We ran harmonic transition-state theory on r2SCAN+rVV10//rev-vdW-DF2 on the decomposition of CH3CH(CH3)OH* to CH3CH(CH2)OH* + H* over Mo(110) in the presence of coadsorbed cyclopentadienyl (Cp) at 2.3 nm⁻² (supercell area of 1.75 nm²) (remark: the same calculation in rev-vdW-DF2 missed its lab check on clean surfaces' barriers; any barrier to entering the layer is left out; may be too fast, as any rise to the separated fragments isn't counted) and found that its log10 of the reaction probability per collision from the gas (300 °C, if the layer doesn't block it) is -2.0.